Crystal	Case	Method	Remark	C_Q(⁷¹Ga) [MHz]	EFG tensor asymmetry
non-crystalline Ga-Zn oxide of metal composition Ga:Zn = 2:1	Ga atom (bonded to 4 O; 3.13 Å from the defect) at an O vacancy holding two H (charge 0; as two H on metals; the missing O was bonded to 2 Ga and 1 Zn; nearest metals Ga at 1.7 Å, Ga at 1.9 Å, Zn at 2.0 Å, Zn at 3.0 Å and Ga at 3.1 Å)	r2SCAN	such values missed their lab check; a learned potential made the glass; the sign means little, as η is near 1	-12.8	0.92